Compound  Space group  System  Functional  Remark  Result
Ti5FeSb2  I4/mcm  -  Meep, on r2SCAN  -  wire-grid polarisation extinction ratio for 365 nm light 30.3 dB; wire-grid transmission for the passed polarisation at 365 nm 65 %
HfTi4N4  I4/m  -  Meep, on r2SCAN  -  wire-grid polarisation extinction ratio for 365 nm light 16.2 dB; wire-grid transmission for the passed polarisation at 365 nm 61 %
Sc3GeS2  Immm  -  r²SCAN  -  mean atomic volume 18.9 Å³/atom
Sc3AlO6  R-3  temperature: 300, grain: 20, mass of: Sc, mass: 175.0  Boltzmann equation in r2SCAN, with Sc's mass set to 175  -  average lattice thermal conductivity at 300 K (BTE, r2SCAN) with the atomic mass of one element changed 13.41 W m⁻¹ K⁻¹; largest principal value of the r2SCAN BTE lattice thermal conductivity tensor at 300 K with the mass of one element artificially altered 14.05 W m⁻¹ K⁻¹; r2SCAN BTE phonon thermal conductivity κ_ph in the direction of poorest heat conduction at 300 K, with one element assigned a different mass 12.12 W m⁻¹ K⁻¹; ratio of maximum to minimum directional lattice thermal conductivity at 300 K from the Boltzmann transport equation with r2SCAN and an altered atomic mass for one element 1.16; orientationally averaged lattice thermal conductivity κ_l at 300 K with monoisotopic elements and mass substitution on one species (Peierls–Boltzmann equation, r2SCAN) 13.41 W m⁻¹ K⁻¹; mean phonon Γ/ω at 300 K (r2SCAN BTE, atomic mass of one species altered) 1.41 %
Na2Sn4O9  P-3c1  -  DD-r2SCANH with spin-orbit coupling  -  calculated VBM–CBM gap 4.64 eV
Ra2Sc2O5  Pbam  -  r²SCAN  -  lattice contribution to the thermal conductivity along a at 300 K (Boltzmann transport, r2SCAN functional) 5.35 W m⁻¹ K⁻¹; b-axis lattice thermal conductivity at 300 K from the Boltzmann transport equation with r2SCAN 4.48 W m⁻¹ K⁻¹; κ_L along c at 300 K (r2SCAN-BTE) 4.70 W m⁻¹ K⁻¹; phonon mean free path at 50% cumulative lattice thermal conductivity at 300 K (BTE, r2SCAN) 59.6 nm; lattice contribution to the thermal conductivity at 300 K (directional average, single isotope per element, r2SCAN + BTE) 4.85 W m⁻¹ K⁻¹; four-phonon contribution to the total scattering rate of heat-carrying phonons at 300 K (BTE, r2SCAN) 5.0 %
K2SeS2  Cmc21  -  r²SCAN  -  r2SCAN high-frequency relative permittivity 4.57
Nb5SiB2  I4/mcm  -  r²SCAN  -  mean atomic volume 14.2 Å³/atom
8H-Ba2CrTaO6  -  temperature: 300  Boltzmann equation in PBEsol  -  mean frequency-normalised phonon broadening at 300 K from Boltzmann transport with the PBEsol functional 1.39 %; relative contribution of phonon coherences to the lattice thermal conductivity at 300 K (BTE, PBEsol) 8.93 %
ScZr4N  C2/c  -  r²SCAN  -  formation enthalpy -0.67 eV per atom
MnZrO3  R3c  -  Boltzmann equation in r2SCAN+U  -  off-diagonal share of the phonon thermal conductivity at 300 K in an r2SCAN+U BTE calculation 6.18 %; mode-averaged phonon linewidth normalized by frequency at 300 K in r2SCAN with a Hubbard U correction 2.6 %
La3Ga5O12 (lanthanum gallium garnet)  Ia-3d  -  r2SCANh  without LO-TO splitting  highest phonon wavenumber at q = 0 (without LO–TO splitting) 713 cm^-1